Calculated properties

At the r2SCAN level, Fe7CoN2 [Fm-3m, no. 225] shows a modulus of rigidity of 25.1 GPa, a Young's modulus (Y) of 72.4 GPa and an A^U of 3.0. According to r2SCAN with spin–orbit coupling, AgCrS2 [R-3m, no. 166] has an orbital magnetic moment of chromium with spins along c of -0.011 μB and a μ_orb of Cr (spins ∥ a) of -0.019 μB. At the r2SCAN with spin–orbit coupling level, MgFe2B6 [Immm] shows a μ_orb of Fe (spins ∥ a) of 0.017 μB and an orbital magnetic moment of iron with spins along c of 0.012 μB. At the r2SCAN with HSE06 band edges level, K on Ba's site in Ba5SrO6 [C2/m] (site 4g at 0 0.34 0, in the growth that favours it most) shows a formation energy (EF = Eg/2) of -0.70 eV. At the r2SCAN level, Nb2Pt3S8 [Pbam, no. 55] shows a polaron effective mass mp* (holes) of 1.5 mₑ. According to GW (G0W0@HSE06), Cu3AsO4 [P-43m, no. 215] has a computed minimum direct energy gap of 1.58 eV. At the r2SCAN+rVV10 with HSE06 band edges level, an orthorhombic NiGe (101)/orthorhombic PbCl2 (001) stack (remark: this method failed a lab check: a barrier's change between two metals on one substrate) shows an n-type Schottky barrier of 0.80 eV. According to r2SCAN+U shifted to the HSE06 gap, Cu2NiTaO6 [P1, no. 1] has a RI at 589 nm of 2.86. According to r2SCAN with spin–orbit coupling, hexagonal Ge2Sb2Te5 (remark: The undoped crystal's own electrons and holes change the coefficient by 10 μV/K or more up to 10¹⁸ per cm³ at 300 K, up to 10¹⁹ at 600 K and up to 10²⁰ at 900 K, and the second set's often at heavier doping and lower temperature too. Those values hang on the gap, and on giving electrons and holes the same relaxation time. r2SCAN usually makes a gap too narrow. HSE06 gives these bands a gap of 0.25 eV) has an intrinsic conductivity per unit relaxation time (σ/τ) at T = 900 K of 4.2 ×10¹⁸ per Ω m s. At the r2SCAN level, AgCuOsCl6 [P-31c, no. 163] shows a Vzz at the Os nucleus of 1.57 ×10²¹ V/m², an asymmetry parameter of the electric field gradient at Os of 0.00, a modulus of the osmium nuclear quadrupole coupling e²Qq/h of 32.7 MHz and a highest-frequency Os NQR line of 16.4 MHz. At the r2SCAN level, Cs2KRhOF5 [I4mm, no. 107] shows a 300 K effective density of valence-band states NV of 3.9e+20 per cm³, a valence-band separation Ev1 − Ev2 within the VBM spin channel of 0.00 eV and an E_VBM − E_VBM(opposite spin) of 0.33 eV. At the r2SCAN with hybrid band edges level, an amorphous Ti0.9Zr0.1O2/1L-MoS2 gate stack (remark: a learned potential made the glass; this method failed its lab check) shows an electron injection barrier of 0.422 eV.